[PBE0@PBE] S (P3121), substitutional antimony atom, 1 in 27 (remark: doubtful): calculated maximum bandgap in the neighbourhood of the Fermi energy = 2.326 eV; vs measured: undoped S (native sulfur, Fddd): band gap 2.6 eV (approximate)
[PBEsol] Na2La2Si3O10 (I4/mmm), fluorine-for-oxygen substitution (site 2 of 4), 5% F (remark: doubtful): calculated maximum bandgap in the neighbourhood of the Fermi energy = 2.492 eV
[r2SCAN] PbCdSeTe (R3m), chlorine-for-tellurium substitution, 25% Cl: calculated maximum bandgap in the neighbourhood of the Fermi energy = 0.474 eV, calculated energy gap between occupied and unoccupied states = 0.000 eV
[AM05] HfZrO4 (Pc), neutral hafnium antisite on the zirconium site, 24-atom cell: calculated maximum bandgap in the neighbourhood of the Fermi energy = 3.848 eV, calculated energy gap between occupied and unoccupied states = 3.848 eV
[PBE] In5AlP6 (P3m1), neutral phosphorus vacancy (site 3 of 6), 36-atom cell (remark: doubtful): calculated maximum bandgap in the neighbourhood of the Fermi energy = 0.368 eV
[r2SCAN+D3(BJ)] 2H-WS2 (P63/mmc), vanadium-for-tungsten substitution, 1 in 8: calculated maximum bandgap in the neighbourhood of the Fermi energy = 0.840 eV, calculated energy gap between occupied and unoccupied states = 0.000 eV; vs measured: undoped WS2 (2H, P63/mmc): band gap 1.3 eV (bulk)
[r2SCAN] RbCOF3 (P21/c): calculated maximum bandgap in the neighbourhood of the Fermi energy = 7.168 eV, calculated energy gap between occupied and unoccupied states = 7.168 eV
[PBEsol] TlYS2 (R-3m), Sn substituting for Y, 25% Sn: calculated maximum bandgap in the neighbourhood of the Fermi energy = 0.508 eV, calculated energy gap between occupied and unoccupied states = 0.000 eV
[r2SCAN+rVV10] Na2CrO4 (Cmcm), neutral sodium vacancy (4-fold site), 28-atom cell: calculated maximum bandgap in the neighbourhood of the Fermi energy = 2.990 eV, calculated energy gap between occupied and unoccupied states = 0.000 eV
[HSE06@PBE] orthorhombic SiSe2, neutral silicon vacancy, 36-atom cell: calculated maximum bandgap in the neighbourhood of the Fermi energy = 2.166 eV, calculated energy gap between occupied and unoccupied states = 2.166 eV; vs measured: undoped SiSe2 (phase not stated): band gap 2.4 eV
[r2SCAN] NaCl-type CsF: calculated maximum bandgap in the neighbourhood of the Fermi energy = 6.106 eV, calculated energy gap between occupied and unoccupied states = 6.106 eV; vs measured: band gap 10.0 eV
[HSE06] GeBi2Sb2S7 (P3m1), neutral interstitial hydrogen atom, 36-atom cell: calculated maximum bandgap in the neighbourhood of the Fermi energy = 0.693 eV, calculated energy gap between occupied and unoccupied states = 0.000 eV
[revPBE+D3] θ-Al2O3 (C2/m), neutral oxygen self-interstitial, 30-atom cell: calculated maximum bandgap in the neighbourhood of the Fermi energy = 3.511 eV, calculated energy gap between occupied and unoccupied states = 3.511 eV; vs measured: undoped Al2O3 (θ, C2/m): band gap 7.4 eV
[PBEsol] Cd3SSeTe (P3m1), neutral S vacancy, 24-atom cell: calculated maximum bandgap in the neighbourhood of the Fermi energy = 0.326 eV, calculated energy gap between occupied and unoccupied states = 0.326 eV
[r2SCAN] ScGe2SbTe5 (P3m1), bismuth-for-germanium substitution (site 2 of 2), 1 in 8: calculated maximum bandgap in the neighbourhood of the Fermi energy = 0.424 eV, calculated energy gap between occupied and unoccupied states = 0.000 eV
[mBJ] MgZnO2 (Pmn21), under +0.8% of biaxial strain in the (001) plane ({0001} on the underlying hexagonal axes): calculated maximum bandgap in the neighbourhood of the Fermi energy = 3.557 eV, calculated energy gap between occupied and unoccupied states = 3.557 eV; vs measured: Mg0.5Zn0.5O (alloy): band gap 4.5 eV (film)
[PBE+D3(BJ)] In2Ga2SSe3 (P3m1): calculated maximum bandgap in the neighbourhood of the Fermi energy = 0.573 eV, calculated energy gap between occupied and unoccupied states = 0.573 eV
[PBE] Ba2SnTiO6 (P4mm): calculated maximum bandgap in the neighbourhood of the Fermi energy = 2.153 eV, calculated energy gap between occupied and unoccupied states = 2.153 eV
[HSE03] ScAl3O6 (R3), neutral aluminum vacancy (site 1 of 3), 40-atom cell: calculated maximum bandgap in the neighbourhood of the Fermi energy = 5.165 eV, calculated energy gap between occupied and unoccupied states = 0.529 eV, total magnetic moment per cell = 3 μ_B, maximum local spin moment = 0.524 μ_B
[HSE06] Sc2AlN3 (P-3m1), neutral aluminum antisite on the scandium site, 24-atom cell: calculated maximum bandgap in the neighbourhood of the Fermi energy = 1.730 eV, calculated energy gap between occupied and unoccupied states = 1.730 eV
[PBEsol] InAl2P2As (Imm2), neutral arsenic vacancy, 30-atom cell (remark: doubtful: the moment doesn't fit the electron count, so bands are partly filled on this k-mesh): calculated maximum bandgap in the neighbourhood of the Fermi energy = 0.839 eV, calculated energy gap between occupied and unoccupied states = 0.000 eV
[TPSS] In2GaAlSb4 (P-4m2), magnesium-for-gallium substitution, 1 in 4: calculated maximum bandgap in the neighbourhood of the Fermi energy = 0.258 eV, calculated energy gap between occupied and unoccupied states = 0.000 eV
[WC] Li2TaNbO6 (R3), neutral oxygen vacancy (site 1 of 2), 40-atom cell: calculated maximum bandgap in the neighbourhood of the Fermi energy = 3.004 eV, calculated energy gap between occupied and unoccupied states = 0.344 eV
[HSE06] CdZn5S3Se3 (P3m1), phosphorus-for-sulfur substitution (site 2 of 3), 1 in 9 (remark: doubtful: a missing or small moment may come from starting with too little spin, or none): calculated maximum bandgap in the neighbourhood of the Fermi energy = 1.955 eV, total magnetic moment per cell = 0.000 μ_B, maximum local spin moment = 0.000 μ_B